Task: estimate the HISS result for a two-dimensional (2D) nanosheet of ordered PdSe0.5S1.5 in Pc, No. 7 (3 layers).
Answer: electron affinity 4.35 eV

Q: What does rVV10 give for a two-dimensional (2D) nanosheet of HfP2O6F2 in P-3m1, No. 164 (2 layers)?
A: The electron affinity is 3.33 eV.

Task: estimate the DFT (r2SCAN) result for the (010) surface of lithium azide (LiN3) in C2/m (9.9 Å film).
Answer: electron affinity 1.81 eV

Q: What does DFT-PBEsol give for the (11-20) surface plane of CsZnAs (cesium zinc arsenide) in P-6m2, No. 187 (6.3 Å film)?
A: The electron affinity is 2.50 eV.

Task: estimate the DFT-PBEsol result for the (10-10) surface of LiCl in P63/mmc (12.3 Å film).
Answer: electron affinity 1.85 eV

Q: What does optB88-vdW give for the (001) surface plane of KGaSe2 (potassium gallium selenide) in C2/c, No. 15 (10.7 Å film)?
A: The electron affinity is 2.70 eV.

Task: estimate the hybrid DFT (HSE06) result for the (110) surface plane of SrSb2 (strontium antimonide) in P21/m, No. 11 (6.4 Å film).
Answer: electron affinity 3.96 eV

Q: What does r²SCAN+D3(BJ)-ATM give for the (110) surface plane of LiGaO2 (lithium gallium oxide) in I-42d, No. 122 (9.5 Å film)?
A: The electron affinity is 3.24 eV.

Task: estimate the MS1 result for a two-dimensional (2D) nanosheet of TiCl2 (titanium chloride) in Fmm2, No. 42 (2 layers).
Answer: electron affinity 3.20 eV

Q: What does DFT (r2SCAN) give for the (100) surface of Li2RaSnSe4 in I-42m (7.1 Å film)?
A: The electron affinity is 3.66 eV.

Q: What does DFT-PBEsol give for the (100) surface plane of Pb4SnSe5 (lead tin selenide) in C2/m, No. 12 (12.4 Å film)?
A: The electron affinity is 3.91 eV.

Task: estimate the r²SCAN+D3(BJ)-ATM result for the (100) surface plane of Ag2InGaTe4 (silver indium gallium telluride) in I-42m, No. 121 (9.4 Å film).
Answer: electron affinity 4.15 eV

Q: What does DFT (r2SCAN) give for the (010) surface plane of KTlO (potassium thallium oxide) in C2/m, No. 12 (3.6 Å film)?
A: The electron affinity is 2.24 eV.

Q: What does DFT-PBEsol give for the (010) surface plane of GaIn3PAs3 in Cm, No. 8 (8.4 Å film)?
A: The electron affinity is 3.98 eV.

Task: estimate the DFT (r2SCAN) result for a (100) film of KGeF3 (about 14 Å thick (on the ordered crystal's own axes), with Cs for the outermost K).
Answer: electron affinity 0.58 eV

Task: estimate the vdW-DF2 result for the (11-20) surface of LaPtSbO6 in P312 (7.9 Å film).
Answer: electron affinity 5.57 eV

Task: estimate the DFT (r2SCAN) result for the (100) surface plane of MnZn2N3 (manganese zinc nitride) in Cmc21, No. 36 (9.4 Å film) (remark: not the ground state).
Answer: electron affinity 4.28 eV

Q: What does mTASK give for the (010) surface plane of LaAuS2 (lanthanum gold sulfide) in C2/m, No. 12 (11.5 Å film)?
A: The electron affinity is 2.44 eV.

Q: What does DFT (r2SCAN) give for the (10-10) surface of Li3TbBi2 in P-3m1 (8.0 Å film)?
A: The electron affinity is 3.44 eV.

Task: estimate the hybrid DFT (HSE06) result for the (001) surface plane of orthorhombic MnBiO3 (8.1 Å film) (remark: doubtful).
Answer: electron affinity 4.11 eV

Task: estimate the DFT (r2SCAN) result for the (100) surface plane of Cd6SSe4Te in C2, No. 5 (19.4 Å film).
Answer: electron affinity 4.48 eV

Task: estimate the DFT-PBEsol result for the (10-10) surface plane of ordered Si0.5Sn0.5 in P-3m1, No. 164 (11.0 Å film, hydrogen-capped).
Answer: electron affinity 3.79 eV

Q: What does hybrid DFT (HSE06) give for a sheet of CrAlSe3 in P21/m (1 layer)?
A: The electron affinity is 4.49 eV.

Task: estimate the rSCAN result for the (100) surface of Na3BrI2 in Immm (11.0 Å film).
Answer: electron affinity 2.10 eV

Task: estimate the LAK result for the (001) surface of RuSeTe in P213 (12.3 Å film).
Answer: electron affinity 4.08 eV

Task: estimate the DFT-PBEsol result for Br replacing I (Br_I) (2-fold site) in a sheet of ScOI (25% Br) (remark: doubtful).
Answer: electron affinity 3.85 eV

Q: What does DFT (r2SCAN) give for the (010) surface plane of AuCsClF2 in C2/m, No. 12 (9.8 Å film)?
A: The electron affinity is 5.04 eV.

Task: estimate the SOGGA result for the (100) surface of Ga3Al2Sb5 in C2 (9.7 Å film).
Answer: electron affinity 4.12 eV

Q: What does DFT-PBEsol give for the (10-10) surface plane of Ag3AuSe2 (silver gold selenide) in R32, No. 155 (6.3 Å film)?
A: The electron affinity is 4.49 eV.

Task: estimate the DFT (r2SCAN) result for the (100) surface plane of Cu2CaGeS4 in I-42m, No. 121 (8.7 Å film).
Answer: electron affinity 3.72 eV

Q: What does HSEsol give for the (100) surface plane of Al2BP2As in I-4m2, No. 119 (7.3 Å film)?
A: The electron affinity is 4.62 eV.

Task: estimate the r²SCAN+D3(BJ) result for the (100) surface plane of CdHgZnS3 (cadmium mercury zinc sulfide) in P21, No. 4 (12.0 Å film).
Answer: electron affinity 4.31 eV